crystal & symmetry & method & C44 [GPa] & Poisson's ratio (Voigt–Reuss–Hill average) & longitudinal wave speed c$_L$ in a polycrystal [km s⁻¹] & polycrystalline shear wave velocity [km s⁻¹] & Debye temperature Θ$_D$ from the average sound velocity [K] \\
\hline
B2 GaCo & Pm$\bar{3}$m, no. 221 & DFT-PBEsol & 123.3 & 0.334 & 5.695 & 2.841 & 421.0 \\